Computed values

According to r²SCAN with spin–orbit coupling, BiRuTe in P2₁/c (remark: The undoped crystal's own electrons and holes change the coefficient by 10 μV/K or more up to 10¹⁹ per cm³ at 600 K and up to 10²⁰ at 900 K, and the second set's often at heavier doping and lower temperature too. Those values, of which some even have their sign reversed, hang on the gap, and on giving electrons and holes the same relaxation time. r2SCAN usually makes a gap too narrow. HSE06 gives these bands a gap of 0.76 eV) has a undoped Seebeck coefficient (best conducting, 300 K) of -22 μV/K, a undoped Seebeck coefficient (best conducting, 600 K) of -150 μV/K, a undoped Seebeck coefficient (best conducting, 900 K) of -127 μV/K, a undoped Seebeck coefficient (second, 300 K) of -147 μV/K, a undoped Seebeck coefficient (second, 600 K) of -72 μV/K and a undoped Seebeck coefficient (second, 900 K) of -71 μV/K.